Computed values

r²SCAN+rVV10 predicts that H₂S on the wurtzite ZnO (101̄0) surface, bare (coverage 0.75 per nm², reacted: split into SH (on Zn) and H (on O), 1 S-H bond opened) has a total Bader charge on the initial adsorbate atoms of 0.13 e and an E_vac(after adsorption) − E_vac(before adsorption) of -0.12 eV.